Simulation summary

We ran r2SCAN meta-GGA on Gd4P3Sb (No. 65) and found that its E_form is -1.6 eV per atom.

We ran DFT (PBEsol) on Zn2HfO4 (No. 65) and found that its Debye temperature from elastic constants is 393.3 K.

When V2Nb2CN3 (No. 38) is calculated with r2SCAN meta-GGA, the electron-phonon coupling constant λ is 0.342 and the conduction-electron mean free path at 300 K is 4.455 nm.

When FeB (Cmcm) is calculated with r2SCAN+rVV10, the magnetic moment is 1.0 μ_B/atom. As measured, FeB (Pnma) has a saturation moment per atom of 0.56 μB (extrapolated to 0 K).